* trigonal elemental selenium (#152), +1.6% biaxial strain in the (11-20) plane, other dimensions held: r²SCAN+rVV10 E_strained − E_unstrained 2.935 meV per atom, mean in-plane stress σ_∥ (positive = tensile) 1.189 GPa
* tripotassium phosphide (K3P) (#194), +2.4% biaxial strain in the (0001) plane: DFT-r2SCAN E_strained − E_unstrained 4.698 meV per atom, mean in-plane stress σ_∥ (positive = tensile) 0.887 GPa
* 3R-molybdenum(IV) selenide, +1.5% uniaxial strain along [11-20], other dimensions held: r²SCAN+D3(BJ) E_strained − E_unstrained 2.385 meV per atom, longitudinal stress in uniaxial tension (+) or compression (−) 2.638 GPa
* 2H-carborundum, +3.6% shear strain between [11-20] and [1-100]: AM05 E_strained − E_unstrained 8.210 meV per atom, shear stress component 7.067 GPa
* rutile SnO2 (P42/mnm), -1% uniaxial strain along [001]: rigid-ion Morse (force field) E_strained − E_unstrained 1.337 meV per atom, longitudinal stress in uniaxial tension (+) or compression (−) -3.585 GPa
* AlPtTi (#194), +1.2% uniaxial strain along [11-20]: EAM (force field) E_strained − E_unstrained 0.733 meV per atom, longitudinal stress in uniaxial tension (+) or compression (−) 1.216 GPa
* trigonal BaSi2 (P-3m1), +1.8% shear strain between [0001] and [1-100]: PET-MAD-S 1.6 (machine-learned potential) E_strained − E_unstrained 1.474 meV per atom, shear stress component 0.924 GPa
* TiHfSi2S8 (#119), -1.5% uniaxial strain along [100]: DFT-r2SCAN E_strained − E_unstrained 1.911 meV per atom, longitudinal stress in uniaxial tension (+) or compression (−) -2.083 GPa
* La3AuS6 (P-1), -3.6% biaxial strain in the (001) plane: r²SCAN+SOC E_strained − E_unstrained 22.84 meV per atom, mean in-plane stress σ_∥ (positive = tensile) -3.986 GPa
* Li3H3I2ClBr3 (#8), +1% biaxial strain in the (001) plane: MACE-MPA-0+D3(BJ) (machine-learned potential) E_strained − E_unstrained 0.450 meV per atom, mean in-plane stress σ_∥ (positive = tensile) 0.286 GPa
* ordered Mg0.5Hg0.5O (#166), -1.2% uniaxial strain along [0001]: vdW-DF-C09 E_strained − E_unstrained 2.197 meV per atom, longitudinal stress in uniaxial tension (+) or compression (−) -4.348 GPa
* barium orthovanadate (Ba3V2O8) (#166), -1.5% uniaxial strain along [1-100]: DFT-PBEsol E_strained − E_unstrained 0.880 meV per atom, longitudinal stress in uniaxial tension (+) or compression (−) -1.212 GPa
* ZnMgSSe (#115), +2% biaxial strain in the (001) plane: DFT-r2SCAN E_strained − E_unstrained 3.676 meV per atom, mean in-plane stress σ_∥ (positive = tensile) 1.265 GPa
* Ca4La4IrRu (I4/mmm), +0.5% biaxial strain in the (001) plane: PET-OMat-S (machine-learned potential) E_strained − E_unstrained 0.457 meV per atom, mean in-plane stress σ_∥ (positive = tensile) 0.408 GPa
* MnCaF6 (#148), +1% biaxial strain in the (0001) plane: SevenNet-l3i5 (machine-learned potential) E_strained − E_unstrained 0.009 meV per atom, mean in-plane stress σ_∥ (positive = tensile) 0.014 GPa
* ZnAlAsS (R3m), -3.6% biaxial strain in the (0001) plane, other dimensions held: DFT-r2SCAN E_strained − E_unstrained 34.77 meV per atom, mean in-plane stress σ_∥ (positive = tensile) -7.730 GPa
* HfZr2TiO8 (I-42m), +1% biaxial strain in the (001) plane: r²SCAN+D3(BJ) E_strained − E_unstrained 3.560 meV per atom, mean in-plane stress σ_∥ (positive = tensile) 5.160 GPa
* LuSb2O4Cl (#123), +1.6% biaxial strain in the (100) plane: DFT-r2SCAN E_strained − E_unstrained 3.058 meV per atom, mean in-plane stress σ_∥ (positive = tensile) 1.955 GPa
* Sr2AsCl (#166), +3% biaxial strain in the (0001) plane, other dimensions held: vdW-DF2 E_strained − E_unstrained 12.47 meV per atom, mean in-plane stress σ_∥ (positive = tensile) 2.066 GPa
* WLiRbO4 (#82), -3.6% uniaxial strain along [001], other dimensions held: DFT-PBEsol E_strained − E_unstrained 2.003 meV per atom, longitudinal stress in uniaxial tension (+) or compression (−) -1.037 GPa
* ordered In0.75Al0.25As (#160), +2.4% uniaxial strain along [11-20]: DFT (LDA) E_strained − E_unstrained 3.665 meV per atom, longitudinal stress in uniaxial tension (+) or compression (−) 1.878 GPa
* CaGeO3 perovskite (Pnma), +1% uniaxial strain along [001]: DFT-r2SCAN E_strained − E_unstrained 0.880 meV per atom, longitudinal stress in uniaxial tension (+) or compression (−) 2.753 GPa
* BiLi2Rb4Sb (#38), -3% uniaxial strain along [001]: DFT-r2SCAN E_strained − E_unstrained 1.922 meV per atom, longitudinal stress in uniaxial tension (+) or compression (−) -0.497 GPa
* FrRbAg2Te2 (P-3m1), +3.38% shear strain between [11-20] and [1-100]: r²SCAN+SOC E_strained − E_unstrained 2.241 meV per atom, shear stress component 0.578 GPa
* CuAl2-type NiTa2, +1% biaxial strain in the (100) plane: SevenNet-l3i5 (machine-learned potential) E_strained − E_unstrained 1.816 meV per atom, mean in-plane stress σ_∥ (positive = tensile) 1.815 GPa
* CaC2-type barium dioxide, +1.5% uniaxial strain along [110]: PBEsol+D3(BJ) E_strained − E_unstrained 1.505 meV per atom, longitudinal stress in uniaxial tension (+) or compression (−) 2.140 GPa
* AlSiP (#160), +2.25% biaxial strain in the (11-20) plane, other dimensions held: DFT-r2SCAN E_strained − E_unstrained 13.97 meV per atom, mean in-plane stress σ_∥ (positive = tensile) 4.657 GPa
* Sr3Ca5As4 (C2), +1.12% shear strain between [010] and [001]: HISS E_strained − E_unstrained -0.995 meV per atom, shear stress component 0.162 GPa
* ordered Sc0.75In0.25N (#139), -2% uniaxial strain along [001]: PET-OMAD-S (machine-learned potential) E_strained − E_unstrained 4.691 meV per atom, longitudinal stress in uniaxial tension (+) or compression (−) -6.622 GPa
* AlNb2C (#166), +1.5% biaxial strain in the (0001) plane: PET-MAD-S 1.6 (machine-learned potential) E_strained − E_unstrained 5.169 meV per atom, mean in-plane stress σ_∥ (positive = tensile) 3.846 GPa
* titanium orthosilicate (TiSiO4) (#82), +1% biaxial strain in the (001) plane: DFT-PBEsol E_strained − E_unstrained 0.981 meV per atom, mean in-plane stress σ_∥ (positive = tensile) 0.847 GPa
* scheelite zirconium orthogermanate, +1.6% biaxial strain in the (100) plane, other dimensions held: DFT-PBEsol E_strained − E_unstrained 7.925 meV per atom, mean in-plane stress σ_∥ (positive = tensile) 7.324 GPa